First-principles data

Within TPSS, PdPt3GeSi3 (Pm) (-1.5% biaxial strain in the (100) plane, other dimensions held) is found to have a mean density of states in a window of roughly ±0.2 eV centred on EF of 0.242 states/eV per atom.

Within DFT-r2SCAN, FeB-type TiSi (Pnma) (-2.25% biaxial strain in the (001) plane) is found to have a mean density of states in a window of roughly ±0.2 eV centred on EF of 0.272 states/eV per atom.

Within SCAN, W2VNb (P2/m) (-2.4% uniaxial strain along [010]) is found to have a mean density of states in a window of roughly ±0.2 eV centred on EF of 0.747 states/eV per atom and an average electron speed at the Fermi level of 5.218 10⁵ m/s.

Within DFT-PBE, antiperovskite CdCNi3 (Pm-3m) is found to have a mean density of states in a window of roughly ±0.2 eV centred on EF of 0.841 states/eV per atom, a direction-averaged ωp of 3.320 eV and a mean ρ0 × λ over crystal directions of 12.11 10⁻¹⁶ Ω m².

Within GFN1-xTB (tight binding), WNbS4 (P-6m2) (+1% biaxial strain in the (0001) plane) is found to have a mean density of states in a window of roughly ±0.2 eV centred on EF of 0.762 states/eV per atom, a total energy per atom referenced to zero strain of 2.146 meV/atom and an average in-plane normal stress (+ tensile, − compressive) of 1.822 GPa.

Hf3Zr3C4 (P3m1) was studied in DFT-PBE, where its mean density of states in a window of roughly ±0.2 eV centred on EF equals 0.219 states/eV per atom.

TaB2 (P6/mmm) (on the lattice of VB2) was studied in optB88-vdW, where its mean density of states in a window of roughly ±0.2 eV centred on EF equals 0.267 states/eV per atom and its average electron speed at the Fermi level equals 10.20 10⁵ m/s.

NiCoRu2 (R-3m) was studied in revPBE, where its mean density of states in a window of roughly ±0.2 eV centred on EF equals 1.275 states/eV per atom, its average electron speed at the Fermi level equals 3.512 10⁵ m/s, its spin polarization ratio near the Fermi energy equals -5.38 % and its largest on-site spin moment equals 1.142 μ_B.

CuPt-ordered In2SbAs was studied in DFT-r2SCAN (remark: doubtful), where its mean density of states in a window of roughly ±0.2 eV centred on EF equals 0.016 states/eV per atom.

WV2HfN2 (P4mm) was studied in LAK, where its mean density of states in a window of roughly ±0.2 eV centred on EF equals 0.509 states/eV per atom.

Within revPBE, NbVN2 (P3m1) (at 1.5 GPa) is found to have a mean density of states in a window of roughly ±0.2 eV centred on EF of 0.541 states/eV per atom and an average electron speed at the Fermi level of 2.656 10⁵ m/s.

Within DFT-PBE, NbW2Mo3 (C2/m) (+0.8% biaxial strain in the (001) plane) is found to have a mean density of states in a window of roughly ±0.2 eV centred on EF of 0.485 states/eV per atom.